When the gas-phase reaction BMe2(NiPr2) → BMe2 + NiPr2 is calculated with a collision-limit estimate on CCSD(T)//PBE0-D3(BJ) (remark: not checked against measurements), the upper bound on log10(k∞/s⁻¹) at 200 °C is -34.2, the upper bound on log10(k∞/s⁻¹) at 300 °C is -24.6 and the upper bound on log10(k∞/s⁻¹) at 400 °C is -17.8.
We ran LAK on r2SCAN geometries on a Zn atom (bonded to 3 O and 1 H; to 4 O without the defect; 1.92 Å from the defect) at an O vacancy holding two H (charge +2; as one H on metal and a hydroxyl; the missing O was bonded to 1 In, 1 Ga and 2 Zn; nearest metals Zn at 1.7 Å, Ga at 2.0 Å, Zn at 2.1 Å, In at 3.0 Å and Ga at 3.4 Å) in a-In–Ga–Zn–O with cation ratio In:Ga:Zn = 3:1:2 (remark: such values missed their lab check; a learned potential made the glass; includes a lasting rearrangement of the glass) and found that its ⁶⁷Zn NMR quadrupolar coupling parameter C_Q is 26.8 MHz.
When an O atom (bonded to 1 In and 3 Zn; 3.00 Å from the defect) at interstitial H (charge +1; as a hydroxyl; nearest metals Zn at 2.3 Å, Zn at 2.4 Å, Zn at 2.4 Å, Zn at 2.6 Å and Zn at 2.6 Å) in a-InZnO (In:Zn = 1:3) is calculated with LAK on r2SCAN geometries (remark: such values missed their lab check; a learned potential made the glass), the ¹⁷O QCC (C_Q) is 1.25 MHz.
When the reaction AlH2(acac)* → AlH(acac)* + H* on Al/Ir-terminated IrAl(110) (acac: acetylacetonate) is calculated with harmonic transition-state theory on rev-vdW-DF2 (remark: this method missed its lab check on barriers; a bond is so stretched that an adsorbate may be little more than its pieces), the log10(k_f/s⁻¹) at 200 °C is 11.7, the log10(k_f/s⁻¹) at 300 °C is 12.0, the log10(k_f/s⁻¹) at 400 °C is 12.2 and the log10 of the reverse rate coefficient in s⁻¹ per surface site at 300 °C, for unit coverages of the reacting species is 10.0.
When dicarbonyl(cyclopentadienyl)(ethyl)ruthenium adsorbed on amorphous HfO2 film surface with an areal OH density of 6.7/nm² (1.19 nm² supercell) is calculated with r2SCAN+rVV10 (remark: one patch of a glass that a learned potential made), the nearest-neighbour distance from the molecule's O to surface H is 2.13 Å and the net Bader charge of the adsorbed molecule is -0.02 e.
When the aqueous etch step in which water breaks the Ge-H bond of SiGe (modeled as the cluster GeH(SiH3)(OH)-H) (neat H₂O, direct path not via an adduct, 3 added explicit H₂O) is calculated with ωB97M-V/C-PCM//B3LYP-D4 (remark: this method missed its lab check; ωB97M-V's barriers for Ge and SiGe are far above those from measured etch rates), the Δ‡G at 25 °C (greatest increase from the reactants or any preceding local minimum) is 170.7 kJ/mol and the log10 of the reaction rate per bond in 1/s from the Eyring equation for pure water at 25 °C is -17.1.
When randomly placed Al atoms on Ru sites in Ru in P63/mmc (6.2 per 100 lattice sites) is calculated with r2SCAN on PBEsol geometries, the N(E_F) is 0.78 states/(eV atom).
We ran rev-vdW-DF2 on O transfer from adsorbed cyclo[CH(O)CH2CH2CHCHCH] to the W(110) surface to form adsorbed chd (chd: 1,3-cyclohexadiene) and found that its breaking O-C bond distance at the TS is 1.76 Å, its ν_imag of the transition state (magnitude, slab frozen) is 359 cm^-1, its Bader charge on the adsorbate in the transition state (net) is -1.61 e and its change in forward activation energy on including zero-point energy is -0.07 eV.
We ran HSE06 on r2SCAN geometries on a Ga atom (bonded to 5 O; to 4 O without the defect; 3.60 Å from the defect) at interstitial H (charge +1; as a hydroxyl; nearest metals Ga at 2.4 Å, In at 2.6 Å, In at 2.7 Å, In at 3.0 Å and Ga at 3.3 Å) in amorphous In-Ga-Zn oxide (In:Ga:Zn = 2:2:1) (remark: such values missed their lab check; a learned potential made the glass; includes a lasting rearrangement of the glass; the sign means little, as η is near 1) and found that its ⁷¹Ga C_Q is -23.8 MHz.
When the transition state of the gas-phase protolysis GeH4 + HCOOH → GeH3OCHO + H2 (singlet path) is calculated with ωB97X-D3(BJ), the imaginary frequency magnitude is 976 cm^-1, the Ge···H separation in the additional bonding contact between the reactants is 2.28 Å, the Mayer bond order (MBO) of the additional Ge–H bond linking the reactants is 0.14 and the net Hirshfeld charge on the first reactant moiety is 0.12 e.
We ran G₀W₀@r2SCAN + r2SCAN+rVV10 relaxation energies on a Ta interstitial defect (Ta_i) in CdI2-type HfS2 (remark: a lower state may be missing; not converged with the cell's size; spin-orbit coupling matters here, and is left out; less sure for a partly filled d or f shell; a charge may not be stable; a doubtful quasiparticle; not checked against measurements) and found that its charge-state transition level (4+/3+) referenced to the VBM is 0.72 eV.
We ran PBEsol + Landauer transport on Mn on the Ni site at the Σ3 (111)[1-10] symmetric tilt grain boundary of CsCl-type NiAl (3.52 at/nm² of solute) (remark: the same calculation in r2SCAN missed its lab check on pure metals' clean boundaries; what a magnetic solute adds depends strongly on the functional; may not be converged) and found that its change in specific resistance relative to the clean grain boundary is 0.44 fΩ m², its ASR (area-specific resistance) is 1.12 fΩ m², its mean probability of electron backscattering at the interface is 54.8 % and its area-normalized Landauer conductance is 0.4899 ×10¹⁵ S/m².